When H1 Mn1 O10 P3 Rb1 in C2/c is calculated with r²SCAN+U, the depth of the other spin channel's band edge below the valence band maximum is 0.96 eV and the opposite-spin conduction band edge above the CBM is 2.61 eV.
When Al1 Co1 Mg30 O32 in P4/mmm is calculated with r²SCAN+U, the depth of the other spin channel's band edge below the valence band maximum is 0.70 eV and the opposite-spin conduction band edge above the CBM is 0.01 eV.
We ran r²SCAN+U on hexagonal CePO4 and found that its depth of the other spin channel's band edge below the valence band maximum is 0.02 eV and its opposite-spin conduction band edge above the CBM is 0.06 eV.
We ran r²SCAN on UFe4P12 in Im-3 and found that its depth of the other spin channel's band edge below the valence band maximum is 0.06 eV and its opposite-spin conduction band edge above the CBM is 0.65 eV.
When K3 O9 Pu2 Sr1 in Cm is calculated with r²SCAN+U, the depth of the other spin channel's band edge below the valence band maximum is 0.83 eV and the opposite-spin conduction band edge above the CBM is 0.09 eV.
When ZnVSiO5 in P-1 is calculated with r²SCAN+U, the depth of the other spin channel's band edge below the valence band maximum is 1.28 eV and the opposite-spin conduction band edge above the CBM is 0.81 eV.
We ran r²SCAN on Eu2 Ge1 Mo1 O8 in I-4 and found that its depth of the other spin channel's band edge below the valence band maximum is 0.28 eV and its opposite-spin conduction band edge above the CBM is 2.31 eV.
When Eu1 I4 Sr1 in P2/m is calculated with r²SCAN+rVV10, the depth of the other spin channel's band edge below the valence band maximum is 2.54 eV and the opposite-spin conduction band edge above the CBM is 0.32 eV.
When Cr1 La3 Mn3 O12 Sr1 in R3 is calculated with r²SCAN+U, the depth of the other spin channel's band edge below the valence band maximum is 0.80 eV and the opposite-spin conduction band edge above the CBM is 1.57 eV.
We ran r²SCAN+rVV10 on C5H5CoN7O2 in P21/c and found that its depth of the other spin channel's band edge below the valence band maximum is 0.37 eV and its opposite-spin conduction band edge above the CBM is 0.42 eV.
We ran r²SCAN+rVV10 on La2 Na3 Pu1 S6 in C2/m and found that its depth of the other spin channel's band edge below the valence band maximum is 1.55 eV and its opposite-spin conduction band edge above the CBM is 0.53 eV.
We ran r²SCAN+U on NaBa2CeF8 in I-4m2 and found that its depth of the other spin channel's band edge below the valence band maximum is 4.32 eV and its opposite-spin conduction band edge above the CBM is 0.81 eV.
When Cr1 O6 Sn1 Y1 in Cc is calculated with r²SCAN+U, the depth of the other spin channel's band edge below the valence band maximum is 0.40 eV and the opposite-spin conduction band edge above the CBM is 1.28 eV.
We ran r²SCAN+U on F3 Li2 Mn1 O1 in P4_1 and found that its depth of the other spin channel's band edge below the valence band maximum is 1.33 eV and its opposite-spin conduction band edge above the CBM is 1.86 eV.
When Eu1 H4 Mg1 in Cmc2_1 is calculated with r²SCAN, the depth of the other spin channel's band edge below the valence band maximum is 2.38 eV and the opposite-spin conduction band edge above the CBM is 0.34 eV.
When Br2 Cl4 Np1 Tl2 in C2/m is calculated with r²SCAN+U, the depth of the other spin channel's band edge below the valence band maximum is 0.35 eV and the opposite-spin conduction band edge above the CBM is 0.71 eV.